DFT-r2SCAN gives Ca4Pd2Ga3 (space group C2/m) a states at the Fermi level per eV per atom of its element (Ca 3d) of 0.34, a states at the Fermi level per eV per atom of its element (Pd 4d) of 0.17, a states at the Fermi level per eV per atom of its element (Ga 4s) of 0.039 and a states at the Fermi level per eV per atom of its element (Ga 4p) of 0.52. DFT-r2SCAN gives MgPd6Au5 (space group Immm) a states at the Fermi level per eV per atom of its element (Pd 4d) of 0.54 and a states at the Fermi level per eV per atom of its element (Au 5d) of 0.16. r2SCAN+rVV10 gives Hg3Tl6SeS2 (space group C2/m) a states at the Fermi level per eV per atom of its element (Hg 5d) of 0.002, a states at the Fermi level per eV per atom of its element (Tl 6s) of 0.061, a states at the Fermi level per eV per atom of its element (Tl 6p) of 0.17, a states at the Fermi level per eV per atom of its element (Se 4p) of 0.13 and a states at the Fermi level per eV per atom of its element (S 3p) of 0.15. r2SCAN+rVV10 gives BaSn2Bi (space group Cm) a states at the Fermi level per eV per atom of its element (Ba 5d) of 0.33, a states at the Fermi level per eV per atom of its element (Sn 5s) of 0.050, a states at the Fermi level per eV per atom of its element (Sn 5p) of 0.37, a states at the Fermi level per eV per atom of its element (Bi 6s) of 0.036 and a states at the Fermi level per eV per atom of its element (Bi 6p) of 0.53. DFT-r2SCAN predicts that La4SnGeN (space group Cmcm) has a states at the Fermi level per eV per atom of its element (N 2p) of 0.050. DFT-r2SCAN gives Co4Ni7Ir (space group P-1) a states at the Fermi level per eV per atom of its element (Co 3d) of 0.78, a states at the Fermi level per eV per atom of its element (Ni 3d) of 0.77 and a states at the Fermi level per eV per atom of its element (Ir 5d) of 0.79. DFT-r2SCAN predicts that MgRu2Si (space group Cmcm) has a states at the Fermi level per eV per atom of its element (Ru 4d) of 0.59 and a states at the Fermi level per eV per atom of its element (Si 3p) of 0.13. DFT-r2SCAN gives SrMg3Al8 (space group P3m1) a states at the Fermi level per eV per atom of its element (Sr 4d) of 0.45 and a states at the Fermi level per eV per atom of its element (Al 3p) of 0.35. r2SCAN+rVV10 predicts that La4AsPS2 (space group P2/m) has a states at the Fermi level per eV per atom of its element (La 5d) of 0.53, a states at the Fermi level per eV per atom of its element (La 4f) of 0.094, a states at the Fermi level per eV per atom of its element (As 4s) of 0.001, a states at the Fermi level per eV per atom of its element (As 4p) of 0.075, a states at the Fermi level per eV per atom of its element (P 3p) of 0.064 and a states at the Fermi level per eV per atom of its element (S 3p) of 0.050. DFT-r2SCAN predicts that MgCuIn2 (space group P4mm) has a states at the Fermi level per eV per atom of its element (Cu 3d) of 0.075, a states at the Fermi level per eV per atom of its element (In 5s) of 0.14 and a states at the Fermi level per eV per atom of its element (In 5p) of 0.42. DFT-r2SCAN gives AlTi7N8 (space group Fm-3m) a states at the Fermi level per eV per atom of its element (Al 3p) of 0.004, a states at the Fermi level per eV per atom of its element (Ti 3d) of 0.81 and a states at the Fermi level per eV per atom of its element (N 2p) of 0.11. DFT-r2SCAN predicts that BaPdSi (space group P21/c) has a states at the Fermi level per eV per atom of its element (Ba 5d) of 0.35, a states at the Fermi level per eV per atom of its element (Pd 4d) of 0.17 and a states at the Fermi level per eV per atom of its element (Si 3p) of 0.48. DFT-r2SCAN predicts that Pd5Bi4 (space group C2/m) has a states at the Fermi level per eV per atom of its element (Pd 4d) of 0.27, a states at the Fermi level per eV per atom of its element (Bi 6s) of 0.059 and a states at the Fermi level per eV per atom of its element (Bi 6p) of 0.53. DFT-r2SCAN gives LaTi2Ga4 (space group I4/mmm) a states at the Fermi level per eV per atom of its element (La 5d) of 0.54, a states at the Fermi level per eV per atom of its element (La 4f) of 0.084, a states at the Fermi level per eV per atom of its element (Ti 3d) of 1.04, a states at the Fermi level per eV per atom of its element (Ga 4s) of 0.038 and a states at the Fermi level per eV per atom of its element (Ga 4p) of 0.23. DFT-r2SCAN predicts that Sr2PdAu3Ga4 (space group P-4m2) has a states at the Fermi level per eV per atom of its element (Sr 4d) of 0.50, a states at the Fermi level per eV per atom of its element (Pd 4d) of 0.23, a states at the Fermi level per eV per atom of its element (Au 5d) of 0.11, a states at the Fermi level per eV per atom of its element (Ga 4s) of 0.064 and a states at the Fermi level per eV per atom of its element (Ga 4p) of 0.57. DFT-r2SCAN gives MnNb4C2S4 (space group P2/m) a states at the Fermi level per eV per atom of its element (Mn 3d) of 0.17, a states at the Fermi level per eV per atom of its element (Nb 4d) of 0.55, a states at the Fermi level per eV per atom of its element (C 2p) of 0.068 and a states at the Fermi level per eV per atom of its element (S 3p) of 0.14.